DFT results

crystal, space group, system, method, effective mass of electrons [mₑ]
SnGe5Se2Te4, Cm, -1% uniaxial strain along [001], DFT (PBE), 0.28